Simulation summary

Calculations on tetragonal Nd2O2Te(103)/cubic PbS(100) with r2SCAN+rVV10 with HSE06 band edges (remark: 4f levels left out) yield a hole barrier from Nd2O2Te into PbS of -0.324 eV and an electron barrier from PbS into Nd2O2Te of 1.41 eV.